DFT results

Calculations on one impact of a neutral 15 eV Ar atom on amorphous Al₂O₃ with no surface termination (incidence 0° from the normal, target 0.1 Å from the outermost atom, O, straight path 0.10 Å from O at the top and 1.49 Å from Al located 0.5 Å below the top, T_slab = 0 K) with r2SCAN molecular dynamics (remark: the total energy wasn't well conserved; one trajectory, not a mean; a learned potential made the glass) yield a largest recoil energy imparted to any one aluminum atom of the target of 1.63 eV and a largest recoil energy imparted to any one oxygen atom of the target of 7.44 eV.